r²SCAN run on TaFeRuAl [F-43m, no. 216], (111)-oriented surface, no spin (remark: may be polar) finished: specific surface energy = 3.59 J/m^2
r²SCAN run on Co2SiP [P2_1/c, no. 14], (011)-oriented surface, no spin finished: specific surface energy = 2.23 J/m^2
r2SCAN+rVV10 run on ScZr3C3 [Cm, no. 8] finished: density ρ = 5.64 g cm⁻³, decomposition energy ΔEd (compound minus competing phases) = 22 meV/atom, cohesive energy Ec = 7.36 eV per atom, DOS at the Fermi level = 0.24 per eV per atom
r2SCAN+rVV10 run on CsLa7Al4Ge4As2Te2 [R-3m, no. 166] finished: K0 = 60 GPa